Y on GaSb(001) / r2SCAN with HSE06 band edges (remark: this method failed a lab check: a barrier's change between two contacts on one III–V crystal; this method failed a lab check: a barrier's change between two nitrides or other such compounds on Si or Ge) / electron barrier 0.03 eV / hole barrier 0.50 eV